DFT results

Calculations on BaSrCa2O4 (space group No. 65) with rigid-ion Morse (force field) (remark: doubtful: the cell and its end members may not have kept one structure) yield a mixing energy relative to BaSr3O4 and BaCa3O4 in the Cmmm structure of 58.42 meV per atom.